DFT results

| Formula | Symmetry | Functional | Remark | ΔHf [eV per atom] |
|---|---|---|---|---|
| Pt2Au | P-3m1 | r2SCAN+SOC | - | 0.03 |
| rhombohedral francium lutetium sulfide FrLuS2 | R-3m | HSE06 | - | -1.93 |
| rhombohedral potassium silver antimonide K3Ag3Sb2 | R-3m | PBEsol | - | -0.31 |
| rhombohedral ordered Ga0.25Al0.75P0.75Sb0.25 | R3m | HSE06 | - | -0.52 |
| honeycomb Li2IrO3 | - | OFR2 | doubtful: it includes the strain energy of another functional's geometry | -1.47 |
| hexagonal La3Pd2CuIn3 intermetallic | P-62m | PBEsol | - | -0.69 |
| tetragonal titanium nickel indium antimonide Ti2Ni2InSb | I-42d | HSE06 | - | -0.56 |
| tetragonal strontium zinc tungsten oxide Sr2ZnWO6 | I4/m | PBEsol | - | -2.54 |
| tetragonal Ta3Mo5 intermetallic | I4mm | r²SCAN | - | -0.14 |
| hexagonal Mg3Y3Ir2Au intermetallic | P-62m | r2SCAN-L | doubtful: it includes the strain energy of another functional's geometry | -0.71 |
| orthorhombic niobium vanadium molybdenum boride NbVMo2B4 | Amm2 | PBEsol | - | -0.72 |
| tetragonal Ag3 Ba2 Ge3 In1 Li1 | P-4m2 | PET-OMat-S (machine-learned potential) | - | -0.33 |